## AgBaIn$_{2}$Sn in I4mm
r2SCAN results
imaginary part of the dielectric constant due to interband transitions at 0.5 eV: 54
imaginary part of the dielectric constant due to interband transitions at 0.75 eV: 22
imaginary part of the dielectric constant due to interband transitions at 1 eV: 12
imaginary part of the dielectric constant due to interband transitions at 1.25 eV: 22
imaginary part of the dielectric constant due to interband transitions at 1.5 eV: 26
imaginary part of the dielectric constant due to interband transitions at 2 eV: 25

## BaMgNbO$_{6}$Sr in F-43m
r2SCAN results
imaginary part of the dielectric constant due to interband transitions at 3 eV: 0.13
imaginary part of the dielectric constant due to interband transitions at 5 eV: 5.1

## CaIn$_{2}$ in Imma
r2SCAN results
imaginary part of the dielectric constant due to interband transitions at 0.5 eV: 42
imaginary part of the dielectric constant due to interband transitions at 0.75 eV: 34
imaginary part of the dielectric constant due to interband transitions at 1 eV: 28
imaginary part of the dielectric constant due to interband transitions at 1.25 eV: 27
imaginary part of the dielectric constant due to interband transitions at 1.5 eV: 26
imaginary part of the dielectric constant due to interband transitions at 2 eV: 30

## Pt$_{6}$SiY$_{2}$ in C2/m
r2SCAN results
imaginary part of the dielectric constant due to interband transitions at 3 eV: 14
imaginary part of the dielectric constant due to interband transitions at 5 eV: 7.5

## PdRh$_{2}$Te$_{4}$ in C2/m
r2SCAN results
imaginary part of the dielectric constant due to interband transitions at 0.5 eV: 42
imaginary part of the dielectric constant due to interband transitions at 0.75 eV: 33
imaginary part of the dielectric constant due to interband transitions at 1 eV: 29
imaginary part of the dielectric constant due to interband transitions at 1.25 eV: 31
imaginary part of the dielectric constant due to interband transitions at 1.5 eV: 28
imaginary part of the dielectric constant due to interband transitions at 2 eV: 20

## CaSc$_{4}$Se$_{5}$ in C2/m
r2SCAN results
imaginary part of the dielectric constant due to interband transitions at 3 eV: 1.3
imaginary part of the dielectric constant due to interband transitions at 5 eV: 8.1

## Mo$_{8}$ScZr$_{3}$ in R3m
r2SCAN results
imaginary part of the dielectric constant due to interband transitions at 0.5 eV: 57
imaginary part of the dielectric constant due to interband transitions at 0.75 eV: 39
imaginary part of the dielectric constant due to interband transitions at 1 eV: 47
imaginary part of the dielectric constant due to interband transitions at 1.25 eV: 47
imaginary part of the dielectric constant due to interband transitions at 1.5 eV: 48
imaginary part of the dielectric constant due to interband transitions at 2 eV: 39

## HfRu$_{2}$Sn in P4/mmm
r2SCAN results
imaginary part of the dielectric constant due to interband transitions at 3 eV: 16
imaginary part of the dielectric constant due to interband transitions at 5 eV: 16

## TaNi2TeSe in Pnma
r2SCAN+rVV10 results
imaginary part of the dielectric constant due to interband transitions at 3 eV: 13
imaginary part of the dielectric constant due to interband transitions at 5 eV: 7.3

## AuRhZr in P6$_{3}$/mmc
r2SCAN results
imaginary part of the dielectric constant due to interband transitions at 3 eV: 18
imaginary part of the dielectric constant due to interband transitions at 5 eV: 13

## Ca3Zn4P2 in P-62m
r2SCAN results
imaginary part of the dielectric constant due to interband transitions at 3 eV: 27
imaginary part of the dielectric constant due to interband transitions at 5 eV: 6.6

## Si$_{4}$W$_{3}$Y$_{2}$ in P2$_{1}$/c
r2SCAN results
imaginary part of the dielectric constant due to interband transitions at 0.5 eV: 75
imaginary part of the dielectric constant due to interband transitions at 0.75 eV: 39
imaginary part of the dielectric constant due to interband transitions at 1 eV: 30
imaginary part of the dielectric constant due to interband transitions at 1.25 eV: 28
imaginary part of the dielectric constant due to interband transitions at 1.5 eV: 23
imaginary part of the dielectric constant due to interband transitions at 2 eV: 19

## AgSSe in R3m
r2SCAN results
imaginary part of the dielectric constant due to interband transitions at 3 eV: 2.9
imaginary part of the dielectric constant due to interband transitions at 5 eV: 4.1

## Cu$_{2}$Ni$_{4}$Y$_{3}$ in C2/m
r2SCAN results
imaginary part of the dielectric constant due to interband transitions at 0.5 eV: 82
imaginary part of the dielectric constant due to interband transitions at 0.75 eV: 50
imaginary part of the dielectric constant due to interband transitions at 1 eV: 34
imaginary part of the dielectric constant due to interband transitions at 1.25 eV: 30
imaginary part of the dielectric constant due to interband transitions at 1.5 eV: 26
imaginary part of the dielectric constant due to interband transitions at 2 eV: 19

## La5Zn4Ge in P4/mmm
r2SCAN results
imaginary part of the dielectric constant due to interband transitions at 0.5 eV: 78
imaginary part of the dielectric constant due to interband transitions at 0.75 eV: 40
imaginary part of the dielectric constant due to interband transitions at 1 eV: 28
imaginary part of the dielectric constant due to interband transitions at 1.25 eV: 35
imaginary part of the dielectric constant due to interband transitions at 1.5 eV: 27
imaginary part of the dielectric constant due to interband transitions at 2 eV: 22

## HfPd$_{9}$Zn$_{2}$ in P4/mmm
r2SCAN results
imaginary part of the dielectric constant due to interband transitions at 3 eV: 11
imaginary part of the dielectric constant due to interband transitions at 5 eV: 7.1

## AlMg$_{3}$Sn$_{2}$ in Cmmm
r2SCAN results
imaginary part of the dielectric constant due to interband transitions at 3 eV: 15
imaginary part of the dielectric constant due to interband transitions at 5 eV: 2.2

## AsPPd$_{2}$Sr in I4/mmm
r2SCAN results
imaginary part of the dielectric constant due to interband transitions at 0.5 eV: 38
imaginary part of the dielectric constant due to interband transitions at 0.75 eV: 29
imaginary part of the dielectric constant due to interband transitions at 1 eV: 31
imaginary part of the dielectric constant due to interband transitions at 1.25 eV: 17
imaginary part of the dielectric constant due to interband transitions at 1.5 eV: 14
imaginary part of the dielectric constant due to interband transitions at 2 eV: 11

## Ca2MgIn9 in P4/mmm
r2SCAN results
imaginary part of the dielectric constant due to interband transitions at 3 eV: 5.8
imaginary part of the dielectric constant due to interband transitions at 5 eV: 2.8

## FeRhTa$_{2}$ in P4/mmm
r2SCAN results
imaginary part of the dielectric constant due to interband transitions at 3 eV: 18
imaginary part of the dielectric constant due to interband transitions at 5 eV: 14

## Y3SnSe2 in Immm
r2SCAN+rVV10 results
imaginary part of the dielectric constant due to interband transitions at 0.5 eV: 9.9
imaginary part of the dielectric constant due to interband transitions at 0.75 eV: 7.1
imaginary part of the dielectric constant due to interband transitions at 1 eV: 5.1
imaginary part of the dielectric constant due to interband transitions at 1.25 eV: 5.1
imaginary part of the dielectric constant due to interband transitions at 1.5 eV: 6.8
imaginary part of the dielectric constant due to interband transitions at 2 eV: 8.7

## Au$_{6}$La$_{2}$Sr in P6/mmm
r2SCAN results
imaginary part of the dielectric constant due to interband transitions at 3 eV: 4.8
imaginary part of the dielectric constant due to interband transitions at 5 eV: 6.1

## GeNiRuV in I-4m2
r2SCAN results
imaginary part of the dielectric constant due to interband transitions at 3 eV: 26
imaginary part of the dielectric constant due to interband transitions at 5 eV: 10

## Ge$_{3}$Pt$_{4}$SbSr$_{2}$ in P-4m2
r2SCAN results
imaginary part of the dielectric constant due to interband transitions at 0.5 eV: 44
imaginary part of the dielectric constant due to interband transitions at 0.75 eV: 36
imaginary part of the dielectric constant due to interband transitions at 1 eV: 34
imaginary part of the dielectric constant due to interband transitions at 1.25 eV: 29
imaginary part of the dielectric constant due to interband transitions at 1.5 eV: 21
imaginary part of the dielectric constant due to interband transitions at 2 eV: 14

## Cu7Si2 in P-3m1
r2SCAN results
imaginary part of the dielectric constant due to interband transitions at 3 eV: 15
imaginary part of the dielectric constant due to interband transitions at 5 eV: 7.0

## AgZn6Ga2 in Immm
r2SCAN results
imaginary part of the dielectric constant due to interband transitions at 0.5 eV: 50
imaginary part of the dielectric constant due to interband transitions at 0.75 eV: 57
imaginary part of the dielectric constant due to interband transitions at 1 eV: 44
imaginary part of the dielectric constant due to interband transitions at 1.25 eV: 37
imaginary part of the dielectric constant due to interband transitions at 1.5 eV: 36
imaginary part of the dielectric constant due to interband transitions at 2 eV: 40

## Y2RhCu in Fm-3m
r2SCAN results
imaginary part of the dielectric constant due to interband transitions at 3 eV: 7.5
imaginary part of the dielectric constant due to interband transitions at 5 eV: 11

## CaNi$_{4}$P$_{4}$Y in P4/mmm
r2SCAN results
imaginary part of the dielectric constant due to interband transitions at 3 eV: 10
imaginary part of the dielectric constant due to interband transitions at 5 eV: 6.8

## Al$_{2}$Mg in I4$_{1}$/amd
r2SCAN results
imaginary part of the dielectric constant due to interband transitions at 0.5 eV: 132
imaginary part of the dielectric constant due to interband transitions at 0.75 eV: 84
imaginary part of the dielectric constant due to interband transitions at 1 eV: 56
imaginary part of the dielectric constant due to interband transitions at 1.25 eV: 39
imaginary part of the dielectric constant due to interband transitions at 1.5 eV: 34
imaginary part of the dielectric constant due to interband transitions at 2 eV: 27

## Pt5CuZn4 in P4/mmm
r2SCAN results
imaginary part of the dielectric constant due to interband transitions at 0.5 eV: 26
imaginary part of the dielectric constant due to interband transitions at 0.75 eV: 21
imaginary part of the dielectric constant due to interband transitions at 1 eV: 17
imaginary part of the dielectric constant due to interband transitions at 1.25 eV: 14
imaginary part of the dielectric constant due to interband transitions at 1.5 eV: 15
imaginary part of the dielectric constant due to interband transitions at 2 eV: 16

## BIr$_{2}$La$_{2}$Si$_{2}$ in C2/m
r2SCAN results
imaginary part of the dielectric constant due to interband transitions at 0.5 eV: 42
imaginary part of the dielectric constant due to interband transitions at 0.75 eV: 28
imaginary part of the dielectric constant due to interband transitions at 1 eV: 20
imaginary part of the dielectric constant due to interband transitions at 1.25 eV: 15
imaginary part of the dielectric constant due to interband transitions at 1.5 eV: 16
imaginary part of the dielectric constant due to interband transitions at 2 eV: 14

## Ga$_{2}$In$_{3}$ in P4/mbm
r2SCAN results
imaginary part of the dielectric constant due to interband transitions at 3 eV: 6.0
imaginary part of the dielectric constant due to interband transitions at 5 eV: 1.4